HfBeB (P-6m2) was studied in r2SCAN, where its real permittivity ε′ at 633 nm equals -6.9 and its imaginary part of the relative permittivity at 633 nm equals 13. Within r2SCAN, D019 MoCo3 is found to have a real permittivity ε′ at 633 nm of 3.4 and an imaginary part of the relative permittivity at 633 nm of 49. Within r2SCAN, SrPtGeSi2 (I4mm) is found to have a real permittivity ε′ at 633 nm of 0.84 and an imaginary part of the relative permittivity at 633 nm of 11. Ta3Ru (Cmcm) was studied in r2SCAN, where its real permittivity ε′ at 633 nm equals -5.7 and its imaginary part of the relative permittivity at 633 nm equals 34. Y2PSe (I41/amd) was studied in r2SCAN, where its real permittivity ε′ at 633 nm equals 1.8 and its imaginary part of the relative permittivity at 633 nm equals 1.0. Within r2SCAN, Y3Pd4 (R-3) is found to have a real permittivity ε′ at 633 nm of -4.5 and an imaginary part of the relative permittivity at 633 nm of 13. Within r2SCAN, Mg2AgIn (I4/mmm) is found to have a real permittivity ε′ at 633 nm of -24 and an imaginary part of the relative permittivity at 633 nm of 23. Y5Sb4As (I4/mmm) was studied in r²SCAN+rVV10, where its real permittivity ε′ at 633 nm equals 8.4 and its imaginary part of the relative permittivity at 633 nm equals 11. Within r2SCAN, HfTi5C5 (C2/m) is found to have a real permittivity ε′ at 633 nm of 1.1 and an imaginary part of the relative permittivity at 633 nm of 17. YNiP (P-6m2) was studied in r2SCAN, where its real permittivity ε′ at 633 nm equals -1.3 and its imaginary part of the relative permittivity at 633 nm equals 11. Within r2SCAN, Sc2IrSn (P4/mmm) is found to have a real permittivity ε′ at 633 nm of 4.7 and an imaginary part of the relative permittivity at 633 nm of 21. Within r2SCAN, Hf2NbSn (P4/mmm) is found to have a real permittivity ε′ at 633 nm of 4.9 and an imaginary part of the relative permittivity at 633 nm of 18. Rh5AuZn6 (Immm) was studied in r2SCAN, where its real permittivity ε′ at 633 nm equals -1.5 and its imaginary part of the relative permittivity at 633 nm equals 18. CuAuSb (P4/nmm) was studied in r2SCAN, where its real permittivity ε′ at 633 nm equals -15 and its imaginary part of the relative permittivity at 633 nm equals 29. Within r2SCAN, CaPt4In6 (I-42m) is found to have a real permittivity ε′ at 633 nm of 15 and an imaginary part of the relative permittivity at 633 nm of 17. Within r2SCAN, HfRhIrAl (F-43m) is found to have a real permittivity ε′ at 633 nm of 6.1 and an imaginary part of the relative permittivity at 633 nm of 19. Within r2SCAN, Sc6In2N (Fm-3m) is found to have a real permittivity ε′ at 633 nm of 0.55 and an imaginary part of the relative permittivity at 633 nm of 17. SrNi2Cu4 (I4/mmm) was studied in r2SCAN, where its real permittivity ε′ at 633 nm equals -4.6 and its imaginary part of the relative permittivity at 633 nm equals 20. CaCu4Si2 (Cmmm) was studied in r2SCAN, where its real permittivity ε′ at 633 nm equals -6.7 and its imaginary part of the relative permittivity at 633 nm equals 9.5. Within r2SCAN, Y2Rh3Sb (P63/mmc) is found to have a real permittivity ε′ at 633 nm of 2.8 and an imaginary part of the relative permittivity at 633 nm of 27. Fe2Rh4ZnAl (P4/mmm) was studied in r2SCAN, where its real permittivity ε′ at 633 nm equals 9.5 and its imaginary part of the relative permittivity at 633 nm equals 31. YZrRh (P-62m) was studied in r2SCAN, where its real permittivity ε′ at 633 nm equals -0.12 and its imaginary part of the relative permittivity at 633 nm equals 14. RhPt2 (Immm) was studied in r2SCAN, where its real permittivity ε′ at 633 nm equals -24 and its imaginary part of the relative permittivity at 633 nm equals 28. PdPt4Sb2 (P4/mmm) was studied in r2SCAN, where its real permittivity ε′ at 633 nm equals 3.4 and its imaginary part of the relative permittivity at 633 nm equals 28. Within r2SCAN, HfNbSb (Pmmn) is found to have a real permittivity ε′ at 633 nm of 7.8 and an imaginary part of the relative permittivity at 633 nm of 22. CaAg5Al7 (Imm2) was studied in r2SCAN, where its real permittivity ε′ at 633 nm equals -8.6 and its imaginary part of the relative permittivity at 633 nm equals 33. Within r²SCAN+rVV10, Zr2Te2Se (P-3m1) is found to have a real permittivity ε′ at 633 nm of 7.4 and an imaginary part of the relative permittivity at 633 nm of 19. Within r²SCAN+rVV10, La8Sb3AsTe4 (R-3m) is found to have a real permittivity ε′ at 633 nm of 8.5 and an imaginary part of the relative permittivity at 633 nm of 4.3. LiYb3Cd2 (P-3m1) was studied in r2SCAN, where its real permittivity ε′ at 633 nm equals -7.5 and its imaginary part of the relative permittivity at 633 nm equals 8.1. Cu2Te3 (C2/m) was studied in r²SCAN+rVV10, where its real permittivity ε′ at 633 nm equals -13 and its imaginary part of the relative permittivity at 633 nm equals 15. Within r2SCAN, Ta3WMo4 (P4/mmm) is found to have a real permittivity ε′ at 633 nm of -3.2 and an imaginary part of the relative permittivity at 633 nm of 19. Within r2SCAN, Sc3C2Sb (P63/mmc) is found to have a real permittivity ε′ at 633 nm of 6.7 and an imaginary part of the relative permittivity at 633 nm of 14.